At the r2SCAN+rVV10 level, an antiparallel MgCl$_2$/GaS heterobilayer with AbbA CbA stacking (MgCl$_2$ on top) (sites lettered from the bottom, anions in capitals, strained to a common lattice) (remark: not checked against measurements) shows an energy with respect to the AbbA BaC stacking configuration of 1.51 meV per unit cell, an interlayer distance between facing atomic planes of 3.174 angstrom, a Δφ (electrostatic potential in vacuum, above minus below) of 103.5 mV, an interlayer C-mode frequency (rigid-layer approximation) of 18.0 1/cm, an interlayer breathing mode frequency in the rigid-layer approximation of 35.9 1/cm and an electron transfer from the bottom layer to the top layer of -2.58 ×10¹² cm⁻².